According to GGA-PBEsol, Al<sub>2</sub>Th<sub>4</sub>N<sub>3</sub> (P-3m1) has a magnetic moment of 0.00 μ_B/atom.

At the r²SCAN level, Zr<sub>4</sub>Mn<sub>3</sub>Fe<sub>3</sub>Ni<sub>2</sub> (Amm2) shows a magnetic moment of 1.07 μ_B/atom.

According to r2SCAN+rVV10, La<sub>5</sub>RhSb<sub>4</sub> (P4/nmm) has a magnetic moment of 0.00 μ_B/atom.

At the r²SCAN level, Co<sub>3</sub>Ni<sub>2</sub>Ge<sub>3</sub>B (P6<sub>3</sub>/mcm) shows a magnetic moment of 0.00 μ_B/atom.

According to r²SCAN, Ca<sub>6</sub>As<sub>2</sub>Se<sub>3</sub> (C2/m) has a magnetic moment of 0.00 μ_B/atom.

According to r²SCAN, SrHf(BO3)2 (R-3) has a magnetic moment of 0.00 μ_B/atom.

According to r²SCAN, BeWN2 (P63mc) has a magnetic moment of 0.00 μ_B/atom.

At the r²SCAN level, shandite-type Co<sub>3</sub>InSnS<sub>2</sub> shows a magnetic moment of 0.00 μ_B/atom.